Computed values

1. Zn diffusion along the Σ17 (410)[001] symmetric tilt grain boundary in fcc Cu: r2SCAN (remark: this method missed its lab check; may depend on the cell's width) activation energy difference relative to bulk diffusion, along the easiest direction -1.25 eV, activation energy in the easiest direction minus the bulk value, plus the segregation energy -1.44 eV
2. Si diffusion along the Σ7 (321)[-111] symmetric tilt grain boundary in fcc Rh: PBEsol (remark: the same calculation in r2SCAN missed its lab check; may depend on the cell's width) activation energy difference relative to bulk diffusion, along the easiest direction -0.99 eV, activation energy in the easiest direction minus the bulk value, plus the segregation energy -1.88 eV